Computed values

## orthorhombic Ag2 Al2 Sc3 (#65)
r²SCAN results
calculated E_gap: 0.0 eV

## monoclinic Cl6 H2 Si1 (#15)
HSE06 results
calculated E_gap: 7.0 eV

## monoclinic Ca1 Hf1 Li2 Se4 (#10)
r²SCAN results
calculated E_gap: 1.1 eV

## HgSn2As2 (R-3m)
HSE06 results
calculated E_gap: 0.0 eV

## Mg30CrTiO32 (P4/mmm)
HSE06 results
calculated E_gap: 2.0 eV

## trigonal Fr2 H6 Mn1 Na1 (#164)
HSE06 results
calculated E_gap: 2.5 eV

## rhombohedral Ba3 Ca1 O6 Ru1 (#167)
HSE06 results
calculated E_gap: 1.8 eV

## orthorhombic B1 H1 N2 Sr2 (#62)
HSE06 results
calculated E_gap: 4.1 eV